CsVSe2 [P-1] by hybrid DFT (HSE06) → theoretical band gap 1.75 eV
Ba(NH2)2 [C2/m, monoclinic] by G0W0@r2SCAN → theoretical excess of the least direct gap over the band gap by G0W0, before the exciton 0.00 eV
α-LiAlO2 [R-3m, rhombohedral] by DD-r2SCANH → theoretical band gap 10.98 eV
CONBr [Cm] by r2SCAN+rVV10 → volume 18.2 Å³ per atom